{"compound": "the reaction CH2NCH* → CH2NC* + H* on Cu(111)", "method": "rev-vdW-DF2", "remark": "not checked against measurements", "reaction energy at infinite separation of the adsorbed species [eV]": 0.06}
{"compound": "decomposition of chemisorbed or physisorbed CH2CH to surface-bound CH2C and H on Ni/Si-terminated NiSi(111)", "method": "RPBE//rev-vdW-DF2", "remark": "not checked against measurements", "reaction energy at infinite separation of the adsorbed species [eV]": 0.52}
{"compound": "Si(100)-(2×1):I with one I on each dimer atom", "system": "etch step (*Si)2(*SiI)SiI + I2(g) → (*Si)2SiI2 + *SiI2 (I2 breaking the Si-Si dimer bond), in-plane supercell area: 1.18 nm2", "method": "r2SCAN+rVV10", "remark": "not checked against measurements; a ligand bridges two atoms, which the equation doesn't show; includes the strain of a crowded layer; other bonds change too", "product energy with respect to the separated reactants [eV]": 2.24}
{"compound": "pristine Ru(0001)", "system": "reaction C2H5O* + H2 → EtOH + H* at a full inhibitor layer of ethanol (bound by EtOH → C2H5O* + ½ H2; 5.7 per nm²), 1.57 nm² periodic slab model", "method": "optB88-vdW//r2SCAN+rVV10", "remark": "r2SCAN+rVV10 missed its lab check on layers' densities and losses", "ΔEr for forming the adsorbed products from the non-interacting reactants [eV]": -0.53, "reaction energy from the separated reactants to the separated products [eV]": 0.16, "desorption energy of the gaseous by-product [eV]": 0.69}
{"compound": "NiAl(110) with a terrace F coverage of 9.7 nm⁻²", "system": "etch step *AlF2 + *F → AlF3(g) (the Al is an adatom, and takes F from the terrace), in-plane supercell area: 0.92 nm2", "method": "RPBE//r2SCAN+rVV10", "remark": "not checked against measurements", "reaction energy, final state the adsorbed product in its most stable form found [eV]": -1.08}
{"compound": "C2H5* decomposition to C2H4* + H* on the Si termination of C49-TiSi2(021) in the a < c < b cell setting", "method": "optB88-vdW//rev-vdW-DF2", "remark": "not checked against measurements", "reaction energy at infinite separation of the adsorbed species [eV]": 0.41}
{"compound": "SiH2I* → SiHI* + H* on the Si-terminated NiSi2(111) surface", "method": "r2SCAN+rVV10//rev-vdW-DF2", "remark": "not checked against measurements", "reaction energy at infinite separation of the adsorbed species [eV]": 0.04}
{"compound": "reaction MoO2(acac)2* → MoO(acac)2* + O* on Mo(321)", "system": "acac: acetylacetonate", "method": "RPBE//rev-vdW-DF2", "remark": "this method puts whole depositions too far uphill", "reaction energy at infinite separation of the adsorbed species [eV]": -1.08}
{"compound": "surface reaction HF(ads) → F(ads) + H(ads) on Si-terminated t-WSi2(112), t = tetragonal", "method": "rev-vdW-DF2", "remark": "not checked against measurements", "reaction energy at infinite separation of the adsorbed species [eV]": -2.08}
{"compound": "a-SiO2 with an OH site density of 4.1 sites/nm²", "system": "reaction [C2H3O2]* + Ru(dmpd)2 → dmpd* + [C2H3O2]Ru(dmpd) (Ru(dmpd)2 = bis(2,4-dimethylpentadienyl)ruthenium) at a full inhibitor layer of acetic acid (bound by AcOH + OH* → C2H3O2* + H2O; 3.4 per nm²), less one molecule per cell,, 1.45 nm² periodic slab model", "method": "HSE06-D3(BJ)//r2SCAN+rVV10", "remark": "not checked against measurements; one patch of a glass that a learned potential made; the slab has a lower form", "reaction energy from the separated reactants to the separated products [eV]": 1.54}
{"compound": "conversion of AlCl* + H* to Al* + HCl* over Al3Ta(110) with Al termination", "method": "r2SCAN+rVV10//rev-vdW-DF2", "remark": "this method puts whole depositions too far uphill", "reaction energy at infinite separation of the adsorbed species [eV]": 1.10}
{"compound": "the reaction MoBr4* → MoBr3* + Br* on Si-terminated Mo3Si(110)", "method": "optB88-vdW//rev-vdW-DF2", "remark": "this method puts whole depositions too far uphill", "reaction energy at infinite separation of the adsorbed species [eV]": -0.52}
{"compound": "Si0.5Ge0.5(100)-(2×1), with one H on each dimer atom", "system": "etch step (*Ge)2(*GeH)SiH + H(g) → (*Ge)2SiH2 + *GeH• (H• breaking the Si-Ge dimer bond, from the Si side), at a site where one Si atom starts bonded to H at 1.49, Ge at 2.38, Ge at 2.39, Ge at 2.44 Å, 1.22 nm² cell", "method": "HSE06-D3(BJ)//r2SCAN+rVV10 with a ωB97M-V cluster correction", "remark": "not checked against measurements; one random arrangement of the alloy", "product energy with respect to the separated reactants [eV]": -1.51}
{"compound": "reaction AlH2(EtCp)* → AlH2* + (EtCp)* on Al/Co-terminated CoAl(110)", "method": "RPBE//rev-vdW-DF2", "remark": "this method puts whole depositions too far uphill", "reaction energy at infinite separation of the adsorbed species [eV]": -0.21}
{"compound": "elementary reaction *Al(Me-amd)(C2H5)2 → *Al(Me-amd)(C2H5) + *C2H5 on Al3Sc(111) (Al/Sc termination)", "system": "Me-amd: N,N'-dimethylacetamidinate", "method": "rev-vdW-DF2", "remark": "this method puts whole depositions too far uphill", "reaction energy at infinite separation of the adsorbed species [eV]": -0.28}
{"compound": "decomposition of chemisorbed or physisorbed AlH3F to surface-bound AlH3 and F on Al/Rh-terminated RhAl(110)", "method": "r2SCAN+rVV10//rev-vdW-DF2", "remark": "this method puts whole depositions too far uphill", "reaction energy at infinite separation of the adsorbed species [eV]": 1.06}